r²SCAN on HSE06 geometries gives the (Nb_Zr–Fᵢ) defect complex in monoclinic zirconia (charge -1, spin 1/2, about C1 symmetry, nucleus: Zr with 7 O at 2.06 to 2.24 Å, 3.42 Å from the atom with the most spin) (remark: hardly checked against measurements for such a metal; the isotropic part is numerically unsure by about 3 MHz; the isotropic part lacks core polarization; in a test radical the isotropic part was over 25% off the all-electron value) an isotropic component of the ⁹¹Zr hyperfine tensor of -7.45 MHz.

PBEsol on HSE06 geometries predicts that the (Al_Hf–W_Hf) defect complex in ordered Hf₀.₅Zr₀.₅O₂ (Pc) (polar orthorhombic phase, Hf and Zr in alternate (001) planes, charge -2, spin 3/2, about C1 symmetry, nucleus: Zr with 7 O at 2.04 to 2.24 Å, 3.39 Å from the atom with the most spin) (remark: hardly checked against measurements for such a metal; the isotropic part is numerically unsure by about 3 MHz; the isotropic part lacks core polarization) has an isotropic component of the ⁹¹Zr hyperfine tensor of -7.60 MHz.